{"compound": "amorphous-phase InGaZnO4", "system": "O atom (neighbours Ga at 1.96 Å (which has 5 O), Ga at 2.07 Å (5 O), In at 2.21 Å (5 O), In at 2.22 Å (6 O); 3.74 Å from the defect) at interstitial H (charge -1; as H on metal; nearest metals Ga at 1.7 Å, Zn at 1.8 Å, Ga at 2.9 Å, Zn at 2.9 Å and Ga at 3.2 Å)", "method": "DFT (r2SCAN)", "remark": "not checked against measurements; a learned potential made the glass; usually not the lowest form at this charge; without the cell's charged background, about 0.2 eV higher per unit of positive charge; with the core hole its sign may differ", "O 1s XPS binding energy shift (initial-state approximation) referenced to the mean of all O sites in the defect-free film [eV]": -0.13, "initial-state ΔBE(O 1s) vs. the same atom without the defect [eV]": -0.28}
{"compound": "aqueous species Fe(C5H7O2)(OH)(H2O)3⁺", "system": "octahedral, sextet, ligand bound by 2 carbonyl O; ligand, in any protonation state: acetylacetonate", "method": "ωB97M-V/SMD//B3LYP-D4 with no outer waters", "lowest Wiberg bond order from Fe to the ligand's carbonyl O": 0.26, "highest Wiberg bond order from Fe to the ligand's carbonyl O": 0.34, "WBI(Fe–OH)": 0.60, "min. Fe–O(aqua) Wiberg bond order (WBO)": 0.17, "maximum Fe–OH₂ Wiberg bond index": 0.19}
{"compound": "Ga_Al defect near the interface between amorphous Al2O3 and the amorphous InGaZn4O7 beneath it", "system": "0.9 Å into the amorphous Al2O3 from interface 1, at a site bonded to 4 O, Fermi level at the VBM of amorphous InGaZn4O7, against α-Ga and fcc Al", "method": "HISS", "remark": "one site in one model; a hybrid's energy for a metal is a doubtful reference; not checked against measurements", "E^f (q = 0) [eV]": 2.99}
{"compound": "adsorbed Cl atom on Si-precovered Rh(111), Si precoverage 15.9 × 10¹⁴ cm⁻²", "system": "lateral cell area: 1.01 nm²", "method": "rev-vdW-DF2", "net adsorbate charge (Bader partitioning of the electron density) [e]": -0.71, "Δφ on adsorption [eV]": 0.01, "highest-frequency harmonic mode of the adsorbate [cm^-1]": 297}
{"compound": "combined attack of HF(aq) and H3O⁺(aq) that cleaves the Si–N bond in silicon nitride modeled as the cluster Si(NH2)3-NHSi(NH2)3", "system": "extra explicit H2O: 3, etchant: 1 mol/L, preassociated, mechanism: associative", "method": "ωB97M-V/SMD//B3LYP-D4", "remark": "this method missed its lab check; the change with temperature is unreliable; probably overstates the barrier, as another protonated group would leave first; ωB97M-V's Si-N barriers are far below those from measured etch rates", "activation free energy at 80 °C (largest rise from the reactants or any earlier minimum) [kJ mol⁻¹]": 51.1, "common logarithm of the transition-state theory (TST) rate per bond per second with 1 molar pre-associated etchant at 80 °C": 5.3}
{"compound": "unsupported 8-cation-layer Hf0.5Zr0.5O2 (111) slab cleaved from the monoclinic P21/c phase", "system": "Hf and Zr occupying alternate planes, relaxed in-plane cell vectors, as-cleaved areas used, adsorbate-free", "method": "r2SCAN+rVV10", "remark": "this method missed its lab check", "Δd_1,2/d_bulk (cation layers counted from the higher-vacuum-level face) [%]": 0.4, "Δd_2,3/d_bulk (cation layers counted from the higher-vacuum-level face) [%]": 0.9, "Δd_3,4/d_bulk (cation layers counted from the higher-vacuum-level face) [%]": 0.8, "Δd_4,5/d_bulk (cation layers counted from the higher-vacuum-level face) [%]": 0.8, "Δd_5,6/d_bulk (cation layers counted from the higher-vacuum-level face) [%]": 0.9, "Δd_6,7/d_bulk (cation layers counted from the higher-vacuum-level face) [%]": 0.9}
{"compound": "first transition state in the aqueous cleavage of the Sn-O bond of Sn(OH)3-OSn(OH)2CH3 (a cluster model of a tin-oxo resist) by HCl", "system": "3 further explicit waters, etchant at 1 mol/L, its parts already together, a path on which the metal first binds the new group; at this point: Sn-Cl forms", "method": "ωB97M-V/SMD//B3LYP-D4", "Wiberg bond index (WBI) for the Sn-O bond to the departing group": 0.33, "intrinsic atomic orbital partial charge on the central tin atom [e]": 1.93, "leaving O atom charge (IAO) [e]": -0.85, "WBI of the forming Sn–Cl bond": 0.11}
{"compound": "a-InGaZnO (In:Ga:Zn = 2:3:1)", "system": "O atom (bonded to 1 In and 2 Ga; 2.80 Å from the defect) at an O vacancy (charge 0; the missing O was bonded to 1 In and 2 Ga; nearest metals Ga at 1.5 Å, Ga at 1.5 Å, In at 2.3 Å, Ga at 2.7 Å and Ga at 3.5 Å)", "method": "HSE06 on r2SCAN geometries", "remark": "such values missed their lab check; a learned potential made the glass", "¹⁷O C_Q [MHz]": 4.94}
{"compound": "NiCp2 adsorbed on Ni(111)", "method": "rev-vdW-DF2", "remark": "this method missed its lab check on binding energies", "free energy of adsorption with harmonic vibrational contributions at 200 °C and 10 Pa [eV]": -0.46, "free energy of adsorption with harmonic vibrational contributions at 300 °C and 10 Pa [eV]": -0.20, "free energy of adsorption with harmonic vibrational contributions at 400 °C and 10 Pa [eV]": 0.06}
{"compound": "antipolar orthorhombic (Pbca) ZrO2 with La on 6.25% of the cation sites and compensating vacancies on 1.56% of the O sites, with the dopants filling adjacent cation planes in turn, normal to the polar phase's c axis", "system": "fully relaxed Zr30La2O63 supercell", "method": "DFT (PBEsol)", "remark": "not checked against measurements", "relative energy with respect to the ferroelectric Pca2_1 phase [meV per formula unit]": -9.8}
{"compound": "monoclinic Ga2O3", "system": "Zr dopant on a Ga site (ZrGa), octahedral Ga site, +1 charge state, free-carrier scattering neglected, defect concentration 1×10²⁰ cm⁻³", "method": "PBEsol (partly with r2SCAN force constants) + T-matrix and Boltzmann transport", "remark": "the same calculation in r2SCAN missed its lab check on dopants that give free carriers; the defect's scattering is probably a little low", "average inverse relaxation time for phonon-defect scattering at 1.5 THz [ns⁻¹]": 1.6, "average inverse relaxation time for phonon-defect scattering at 2 THz [ns⁻¹]": 12, "average inverse relaxation time for phonon-defect scattering at 3 THz [ns⁻¹]": 63, "average inverse relaxation time for phonon-defect scattering at 4 THz [ns⁻¹]": 65, "average inverse relaxation time for phonon-defect scattering at 6 THz [ns⁻¹]": 39}
{"compound": "the reactant complex of the gas-phase ligand exchange Cu(iPr-amd) + Al(CH3)2Cl → CuCl + Al(iPr-amd)(CH3)2", "system": "singlet; iPr-amd: N,N'-diisopropylacetamidinate", "method": "ωB97X-D3(BJ)", "separation of the aluminum and nitrogen atoms between which the reaction forms a bond [Å]": 1.94, "MBO of the Al–N bond that forms in the reaction": 0.71}